When Si-N bond scission by aqueous NH3 in Si(OH)3-NHSiH3 (a model cluster for Si3N4) (extra explicit waters: 3, etchant: 1 M, mechanism: associative) is calculated with ωB97M-V/SMD//B3LYP-D4 (remark: this method missed its lab check), the ΔE_elec of the reactant complex vs. separated reactants is -50.2 kJ mol⁻¹, the TS1 electronic energy relative to infinitely separated reactants (Si-O bond forming, H transferring) is -8.7 kJ mol⁻¹, the electronic energy of the first intermediate (adduct) relative to the separated reactants is -31.6 kJ mol⁻¹, the E_el(TS2, H transfer) − E_el(separated reactants) is -8.9 kJ mol⁻¹, the electronic energy ΔE of intermediate 2 (adduct) referenced to the free reactants is -42.5 kJ mol⁻¹ and the electronic energy of the third transition state (formation of the Si–N bond) with respect to the isolated reactants is 4.5 kJ mol⁻¹.

We ran ωB97M-V/SMD//B3LYP-D4 on the aqueous HF/acetic acid etch step that breaks the Si-O bond of the SiO2 model cluster Si(OH)F2-OSiH3 (3 additional explicit water molecules, 1 M preassociated etchant, associative pathway) (remark: this method missed its lab check) and found that its ΔE_elec of the reactant complex vs. separated reactants is -38.5 kJ mol⁻¹, its electronic energy of the first saddle point (Si–F bond formation) measured from the separated reactants is -27.4 kJ mol⁻¹, its electronic energy of the first intermediate (adduct) relative to the separated reactants is -65.9 kJ mol⁻¹, its E_el(TS2, H transfer) − E_el(separated reactants) is -40.9 kJ mol⁻¹, its electronic energy ΔE of intermediate 2 (adduct) referenced to the free reactants is -46.0 kJ mol⁻¹ and its electronic energy of the exit-channel complex relative to the separated-reactant asymptote is -52.2 kJ mol⁻¹.

When the splitting of the silicon model compound Si(SiH3)2(OH)-SiH3 at the Si-Si bond by NH3 in water (microsolvated by 3 additional H2O, c(etchant) = 1 mol/L, direct path without an adduct) is calculated with ωB97M-V/SMD//B3LYP-D4 (remark: this method missed its lab check), the ΔE_elec of the reactant complex vs. separated reactants is -40.2 kJ mol⁻¹, the electronic energy of the first transition state relative to the separated reactants (Si-N forms and Si-Si breaks) is 46.0 kJ/mol, the ΔE_elec of the intermediate (bond ruptured, new substituent on the central atom) relative to infinitely separated reactants is 43.5 kJ mol⁻¹, the E_el(TS2, H transfer) − E_el(separated reactants) is 53.7 kJ mol⁻¹ and the electronic energy of the exit-channel complex relative to the separated-reactant asymptote is -98.0 kJ mol⁻¹.

We ran ωB97M-V/SMD//B3LYP-D4 on the aqueous reaction Si(CH3)2(OH)-OSi(OH)3 + H2O (Si–O cleavage, low-k organosilicate cluster model) (pure water, 3 explicit water molecules added, via the associative pathway) (remark: this method missed its lab check) and found that its ΔE_elec of the reactant complex vs. separated reactants is -58.4 kJ mol⁻¹, its electronic energy ΔE of transition state 1 (2 hydrogen transfers and Si–O bond formation) referenced to the free reactants is 65.0 kJ mol⁻¹, its electronic energy of the first intermediate (adduct) relative to the separated reactants is 59.8 kJ mol⁻¹, its E_el(TS2, H transfer) − E_el(separated reactants) is 63.9 kJ mol⁻¹, its electronic energy ΔE of intermediate 2 (adduct) referenced to the free reactants is 54.6 kJ mol⁻¹ and its electronic energy of the third transition state relative to the separated reactants (Si-O breaks and 3 H transfers) is 72.6 kJ/mol.

When the splitting of the Si–Si bond of the Si model cluster SiH3-SiH3 on reaction with the HF2⁻ anion under aqueous conditions (extra explicit waters: 3, etchant: 1 M, mechanism: associative) is calculated with ωB97M-V/SMD//B3LYP-D4 (remark: this method missed its lab check), the ΔE_elec of the reactant complex vs. separated reactants is -15.6 kJ mol⁻¹, the electronic energy ΔE of transition state 1 (2 hydrogen transfers and Si–F bond formation) referenced to the free reactants is 15.6 kJ mol⁻¹, the electronic energy of the first intermediate (adduct) relative to the separated reactants is 5.8 kJ mol⁻¹, the relative electronic energy of the second intermediate (bond cleaved, new group at the center, separated reactants set to zero) is 42.3 kJ mol⁻¹, the electronic energy of the third transition state relative to the separated reactants (Si-F forms and H transfer) is 43.2 kJ/mol and the electronic energy of the third intermediate relative to the separated reactants (with the bond broken and a new group on the center) is 31.6 kJ/mol.

We ran ωB97M-V/SMD//B3LYP-D4 on aqueous-phase acidic hydrolysis of the silicon–nitrogen bond by H3O⁺ in silicon nitride modeled as the SiH(OH)2-NHSiH3 cluster (extra explicit waters: 3, etchant: 1 M, mechanism: associative) (remark: this method missed its lab check) and found that its ΔE_elec of the reactant complex vs. separated reactants is -48.1 kJ mol⁻¹, its E_elec rel. to isolated reactants (INT, adduct) is -61.5 kJ mol⁻¹, its electronic energy of the second transition state (Si–N bond breaking with hydrogen transfer) with respect to the isolated reactants is -27.7 kJ mol⁻¹ and its electronic energy of the exit-channel complex relative to the separated-reactant asymptote is -103.4 kJ mol⁻¹.

When the aqueous cleavage of the Sn-O bond of Sn(OH)3-OSn(OH)3 (a cluster model of SnO2) by HF2⁻ (1 further explicit water, etchant at 1 mol/L, a path on which the metal first binds the new group) is calculated with ωB97M-V/SMD//B3LYP-D4 (remark: this method missed its lab check; includes the metal's uptake of water; the metal may hold too few waters; with so few waters the separated reactants lie too high, so the etchant seems too reactive; forms with a further bridge, which can be much lower, were left out), the ΔE_elec of the reactant complex vs. separated reactants is -83.5 kJ mol⁻¹, the electronic energy of the first saddle point (Sn–F bond formation) measured from the separated reactants is -81.8 kJ mol⁻¹, the electronic energy change from the separated reactants to the first intermediate (metal bearing a new group other than water, bond still intact) is -134.0 kJ mol⁻¹, the E_el(TS2, H transfer) − E_el(separated reactants) is -124.1 kJ mol⁻¹, the IM2 electronic energy vs. isolated reactants (non-water ligand added to metal, target bond unbroken) is -148.8 kJ mol⁻¹ and the electronic energy of the third transition state relative to the separated reactants (Sn-F forms and H transfer) is -136.7 kJ/mol.

We ran ωB97M-V/SMD//B3LYP-D4 on the aqueous cleavage of the Si-O bond of Si(OH)2F-OSi(OH)3 (a cluster model of SiO2) by H2PO4⁻ (3 further explicit waters, etchant at 1 mol/L, associative path) (remark: this method missed its lab check) and found that its ΔE_elec of the reactant complex vs. separated reactants is -93.9 kJ mol⁻¹, its electronic energy of the first saddle point (Si–O bond formation) measured from the separated reactants is -63.6 kJ mol⁻¹, its E_elec rel. to isolated reactants (INT, adduct) is -75.3 kJ mol⁻¹, its electronic energy of the second transition state (Si–O bond breaking with hydrogen transfer) with respect to the isolated reactants is -39.3 kJ mol⁻¹ and its electronic energy of the exit-channel complex relative to the separated-reactant asymptote is -68.4 kJ mol⁻¹.

We ran ωB97M-V/SMD//B3LYP-D4 on the aqueous cleavage of the Si-N bond of Si(NH2)-NH at a corner of the cage Si4(NH)6, whose other corners bear H (a cluster model of silicon nitride) by water (3 further explicit waters, in pure water, associative path) (remark: this method missed its lab check) and found that its ΔE_elec of the reactant complex vs. separated reactants is -43.0 kJ mol⁻¹, its TS1 electronic energy relative to infinitely separated reactants (Si-O bond forming, H transferring) is 26.0 kJ mol⁻¹, its E_elec rel. to isolated reactants (INT, adduct) is -26.1 kJ mol⁻¹, its ΔE(TS2, Si–N cleavage) relative to separated reactants is -16.2 kJ mol⁻¹ and its electronic energy of the exit-channel complex relative to the separated-reactant asymptote is -128.9 kJ mol⁻¹.

We ran ωB97M-V/SMD//B3LYP-D4 on the aqueous cleavage of the Sn-O bond of Sn(CH3)(OH)2-OSn(OH)2CH3 (a cluster model of a tin-oxo resist) by HF (3 further explicit waters, etchant at 1 mol/L, a path on which the metal first binds the new group) (remark: this method missed its lab check; includes the metal's uptake of water; the metal may hold too few waters; forms with a further bridge, which can be much lower, were left out) and found that its ΔE_elec of the reactant complex vs. separated reactants is -64.6 kJ mol⁻¹, its electronic energy of the first saddle point (Sn–F bond formation) measured from the separated reactants is -65.0 kJ mol⁻¹, its electronic energy change from the separated reactants to the first intermediate (metal bearing a new group other than water, bond still intact) is -107.1 kJ mol⁻¹, its E_el(TS2, 2 H transfers) − E_el(separated reactants) is -60.9 kJ mol⁻¹, its IM2 electronic energy vs. isolated reactants (non-water ligand added to metal, target bond unbroken) is -114.2 kJ mol⁻¹ and its ΔE_elec of the third TS (3 H transfers) relative to the isolated reactants is -64.0 kJ mol⁻¹.

We ran ωB97M-V/SMD//B3LYP-D4 on Si–N bond cleavage in SiH2(NH2)–NHSiH3 (cluster model of H-rich nitride or polysilazane) by HF with H3O⁺ in aqueous solution (3 additional explicit water molecules, 1 M preassociated etchant, associative pathway) (remark: this method missed its lab check) and found that its ΔE_elec of the reactant complex vs. separated reactants is -84.3 kJ mol⁻¹, its electronic energy of the first intermediate (adduct) relative to the separated reactants is -100.6 kJ mol⁻¹, its E_el(TS2, 4 H transfers) − E_el(separated reactants) is -70.1 kJ mol⁻¹, its electronic energy ΔE of intermediate 2 (adduct) referenced to the free reactants is -139.8 kJ mol⁻¹, its electronic energy of the third transition state relative to the separated reactants (Si-F forms and H transfer) is -105.0 kJ/mol and its electronic energy of INT3 (adduct) relative to the separated reactants is -151.1 kJ mol⁻¹.

When GeH(GeH3)2-H oxidation at the Ge-H bond (Ge cluster model, oxidant: Cl2, solvent: water) (3 further explicit waters, etchant at 1 mol/L) is calculated with ωB97M-V/SMD//B3LYP-D4 (remark: this method missed its lab check), the ΔE_elec of the reactant complex vs. separated reactants is -9.4 kJ mol⁻¹ and the electronic energy of the exit-channel complex relative to the separated-reactant asymptote is -351.6 kJ mol⁻¹.